{"formula": "hexagonal WAl₅", "sg": "P6₃22, hexagonal", "case": "complex of a C interstitial and an Al vacancy, V_Al at Wyckoff 2d", "xc": "r2SCAN", "remark": "not checked against measurements", "formation energy relative to that of C's most stable site (extreme Al-rich limit, where a native defect costs no energy) [eV]": 1.58, "formation energy relative to that of C's most stable site (extreme W-rich limit, where a native defect costs no energy) [eV]": 1.05, "formation energy relative to that of C's most stable site (chemical potentials midway between their two extremes) [eV]": 1.32}